Q: What does r2SCAN meta-GGA give for a Zn atom (neighbours O at 2.01, 2.06, 2.11, 2.16 and 2.28 Å; nearest metal Zn at 2.91 Å; 5.28 Å from the defect) at an O vacancy holding one H (charge 0; as H on metal; the missing O was bonded to 1 In, 1 Ga and 2 Zn; nearest metals Ga at 1.9 Å, Zn at 2.0 Å, In at 2.2 Å, Zn at 2.7 Å and Ga at 3.5 Å) in low-density non-crystalline InGaZnO4 (mass density 5.53 g/cm³) (remark: not checked against measurements; a learned potential made the glass; it may ionize in a larger cell; the isotropic part lacks core polarization; this form is never the stable one in HSE06)?
A: The isotropic part of the ⁶⁷Zn hyperfine interaction is 28.7 MHz, the smallest-magnitude principal value of the ⁶⁷Zn hyperfine tensor is 27.7 MHz, the ⁶⁷Zn hyperfine principal value (intermediate in magnitude) is 28.2 MHz and the ⁶⁷Zn HFC tensor principal value of greatest magnitude is 30.3 MHz.

Q: What does LAK on r2SCAN geometries give for a Zn atom (neighbours O at 1.90, 1.97 and 1.99 Å; H at 1.70 Å; nearest metal Zn at 2.85 Å; 1.7 Å from the defect) at interstitial H (charge 0; as H on metal; nearest metals Zn at 1.6 Å, Zn at 1.7 Å, Zn at 2.8 Å, In at 2.9 Å and Zn at 3.4 Å) in amorphous In-Zn oxide (In:Zn = 1:3) (remark: a learned potential made the glass; the structure isn't a minimum in HSE06; the isotropic part lacks core polarization; this form is never the stable one in HSE06)?
A: The isotropic part of the ⁶⁷Zn hyperfine interaction is -16.5 MHz, the smallest-magnitude principal value of the ⁶⁷Zn hyperfine tensor is -7.0 MHz, the ⁶⁷Zn hyperfine principal value (intermediate in magnitude) is -16.9 MHz and the ⁶⁷Zn HFC tensor principal value of greatest magnitude is -25.5 MHz.